DFT results

PBEsol on HSE06 geometries run on α-Al2O3, Tc substitutional on Al, charge 0, spin 1, about C1 symmetry, nucleus: Tc with 6 O at 2.00 to 2.06 Å, part of the defect and with the most spin (remark: not checked against measurements) finished: ⁹⁹Tc nuclear quadrupole coupling constant (NQCC), eQV_zz/h = -55.2 MHz